{"formula": "CaC4O4", "sg": "I4/mcm", "xc": "HSE06 with spin-orbit coupling", "excess of the least direct gap over the band gap by HSE06 with spin-orbit coupling [eV]": 0.33, "narrowing of HSE06's band gap by spin-orbit coupling [eV]": 0.00}
{"formula": "SrGa2As2", "sg": "P21/c", "xc": "HSE06 with spin-orbit coupling", "excess of the least direct gap over the band gap by HSE06 with spin-orbit coupling [eV]": 0.24, "narrowing of HSE06's band gap by spin-orbit coupling [eV]": 0.01}
{"formula": "barium metaniobate (BaNb2O6)", "sg": "Pmma, no. 51", "xc": "HSE06 with spin-orbit coupling", "excess of the least direct gap over the band gap by HSE06 with spin-orbit coupling [eV]": 0.61, "narrowing of HSE06's band gap by spin-orbit coupling [eV]": 0.00}
{"formula": "tin niobate (SnNb2O6)", "sg": "C2/c, no. 15", "xc": "HSE06 with spin-orbit coupling", "excess of the least direct gap over the band gap by HSE06 with spin-orbit coupling [eV]": 0.13, "narrowing of HSE06's band gap by spin-orbit coupling [eV]": 0.01}
{"formula": "ZnN4H8Cl2", "sg": "C2/m", "xc": "HSE06 with spin-orbit coupling", "excess of the least direct gap over the band gap by HSE06 with spin-orbit coupling [eV]": 0.19, "narrowing of HSE06's band gap by spin-orbit coupling [eV]": 0.00}
{"formula": "silicon monoselenide (SiSe)", "sg": "Pnma, no. 62", "xc": "HSE06 with spin-orbit coupling", "excess of the least direct gap over the band gap by HSE06 with spin-orbit coupling [eV]": 0.33, "narrowing of HSE06's band gap by spin-orbit coupling [eV]": 0.01}
{"formula": "HgAs2", "sg": "P-3m1, no. 164", "xc": "HSE06 with spin-orbit coupling", "excess of the least direct gap over the band gap by HSE06 with spin-orbit coupling [eV]": 0.85, "narrowing of HSE06's band gap by spin-orbit coupling [eV]": 0.11}
{"formula": "K2PtCl6-type potassium hexahydridosilicate", "xc": "HSE06 with spin-orbit coupling", "excess of the least direct gap over the band gap by HSE06 with spin-orbit coupling [eV]": 0.48, "narrowing of HSE06's band gap by spin-orbit coupling [eV]": 0.00}
{"formula": "Te2SO7", "sg": "Pmn21, no. 31", "xc": "HSE06 with spin-orbit coupling", "excess of the least direct gap over the band gap by HSE06 with spin-orbit coupling [eV]": 0.08, "narrowing of HSE06's band gap by spin-orbit coupling [eV]": 0.18}
{"formula": "NaScGe2O6", "sg": "C2/c", "xc": "HSE06 with spin-orbit coupling", "excess of the least direct gap over the band gap by HSE06 with spin-orbit coupling [eV]": 0.07, "narrowing of HSE06's band gap by spin-orbit coupling [eV]": 0.00}
{"formula": "ordered Hg0.5Cd0.5O", "sg": "C2/m, no. 12", "xc": "HSE06 with spin-orbit coupling", "excess of the least direct gap over the band gap by HSE06 with spin-orbit coupling [eV]": 0.04, "narrowing of HSE06's band gap by spin-orbit coupling [eV]": -0.03}
{"formula": "Ag2MgGeTe4", "sg": "I-42m, no. 121", "xc": "HSE06 with spin-orbit coupling", "excess of the least direct gap over the band gap by HSE06 with spin-orbit coupling [eV]": 0.00, "narrowing of HSE06's band gap by spin-orbit coupling [eV]": 0.23}